DFT results

According to r2SCAN+rVV10//rev-vdW-DF2, SiH3Cl(ads) on CoSi2(111) (Si-term., 3.6 CO/nm² preadsorbed) (1.12 nm² surface supercell) (remark: the same calculation in rev-vdW-DF2 missed its lab check on clean surfaces) has an energy of adsorption (negative = exothermic) of -0.39 eV and a change in adsorption energy relative to the clean surface (positive = weaker binding) of -0.09 eV.
According to optB88-vdW//rev-vdW-DF2, MoO2(acac)2 adsorbed on Mo(321) precovered with 16.2 B per nm² (1.67 nm² cell, acac: acetylacetonate) (remark: the same calculation in rev-vdW-DF2 missed its lab check on clean surfaces) has an energy of adsorption (negative = exothermic) of -4.34 eV.
According to optB88-vdW//rev-vdW-DF2, Ir(C2H4)2(acac) adsorbed on Ir(211) precovered with 7.7 NH per nm² (1.82 nm² cell, acac: acetylacetonate) (remark: the same calculation in rev-vdW-DF2 missed its lab check on clean surfaces) has an energy of adsorption (negative = exothermic) of -1.68 eV.
At the ωB97M-V//r2SCAN+rVV10 level, Ru(EtCp)2 adsorbed on bare MgO(100) (coverage 0.71 × 10¹⁴ cm⁻², molecular state) (remark: not checked against measurements) shows an adsorption energy, defined as E(adsorbate/surface) − E(surface) − E(free adsorbate) of -0.90 eV.
At the optB88-vdW//rev-vdW-DF2 level, AlH3(N(CH3)3) adsorbed on Al-terminated γ-TiAl(110) precovered with 7.3 Br per nm² (1.37 nm² cell) (remark: the same calculation in rev-vdW-DF2 missed its lab check on clean surfaces; the surface itself rearranges; the layer rearranges into a lower form than its reference; an adsorbed state may be short-lived; it may split as it lands; the layer has a lower arrangement that the search missed; may include a further rebuilding of the surface) shows an energy of adsorption (negative = exothermic) of -2.05 eV and a change in adsorption energy relative to the clean surface (positive = weaker binding) of -0.23 eV.
According to rev-vdW-DF2, HCl on Si-terminated TaSi2(10-12) with 5.2 Cl atoms per nm² preadsorbed (1.53 nm² surface supercell) (remark: this method missed its lab check on clean surfaces) has an energy of adsorption (negative = exothermic) of -0.34 eV and a change in adsorption energy relative to the clean surface (positive = weaker binding) of -0.10 eV.
According to RPBE//rev-vdW-DF2, BH3 adsorbed on Rh(100) (remark: the same calculation in rev-vdW-DF2 missed its lab check) has an energy of adsorption (negative = exothermic) of -2.22 eV.
At the RPBE-D3//r2SCAN+rVV10 level, HCOOH adsorption on GaN(0001) covered by OH on 0.75 and H2O on 0.25 of the top Ga atoms (coverage 0.95 × 10¹⁴ cm⁻², molecular state) (remark: not checked against measurements; the slab has an unscreened polarization field; the surface is metastable, as it has a lower form) shows an adsorption energy, defined as E(adsorbate/surface) − E(surface) − E(free adsorbate) of -0.63 eV.
According to r2SCAN+rVV10, MoO2Cl2/Si(111)-(2×2) adatom/rest-atom reconstruction (bare) (coverage 0.65 × 10¹⁴ cm⁻², molecular state) (remark: this method missed its lab check; not fully relaxed; at best metastable, as a reacted form is lower in r2SCAN+rVV10) has an adsorption energy, defined as E(adsorbate/surface) − E(surface) − E(free adsorbate) of -2.96 eV.
According to rev-vdW-DF2, Co(tmeda)Cl2 adsorbed on Co/Si-terminated CoSi(100) precovered with 3.8 I per nm² (1.56 nm² cell, tmeda: tetramethylethylenediamine) (remark: this method missed its lab check on clean surfaces; the search may have missed a lower arrangement of the layer) has an energy of adsorption (negative = exothermic) of -2.55 eV.
According to HSE06-D3//r2SCAN+rVV10, Hf(N(CH3)2)4 on the bare (100) surface of NiO (coverage 0.73 × 10¹⁴ cm⁻², molecular state) (remark: not checked against measurements; no Hubbard U) has an adsorption energy, defined as E(adsorbate/surface) − E(surface) − E(free adsorbate) of -3.01 eV.
According to r2SCAN+rVV10, HBr adsorption on AlN(0001) covered by OH on 0.75 and H2O on 0.25 of the top Al atoms (coverage 1.00 × 10¹⁴ cm⁻², molecular state) (remark: not checked against measurements; the slab has an unscreened polarization field; the surface is metastable, as it has a lower form; at best metastable, as a reacted form is lower in r2SCAN+rVV10) has an adsorption energy, defined as E(adsorbate/surface) − E(surface) − E(free adsorbate) of -0.24 eV.